{"compound": "monoclinic HfO2", "space_group": "P21/c", "system": "Ba on Hf's site next to S on O's site, charge 0, on the O site with 3 Hf at 2.04 to 2.14 Å", "method": "r²SCAN", "remark": "such values missed their lab check", "initial-state O 1s binding-energy shift from the perfect crystal (one atom 4.8 Å from the defect's centre, the lower in value of 2 sorts there) [eV]": -0.52, "initial-state O 1s binding-energy shift from the perfect crystal (one atom 4.8 Å from the defect's centre, the higher in value of 2 sorts there) [eV]": 0.40}